Computed values

[r2SCAN+SOC] MgZn5Te6 (No. 162) (remark: doubtful: the cell and its end members may not have kept one structure): mixing energy relative to MgTe and ZnTe in the P63/mmc structure = 13.41 meV atom⁻¹
[SevenNet-l3i5 (machine-learned potential)] MgZnTe2 (No. 162) (remark: doubtful: the cell and its end members may not have kept one structure): mixing energy relative to MgTe and ZnTe in the P63/mmc structure = 11.42 meV atom⁻¹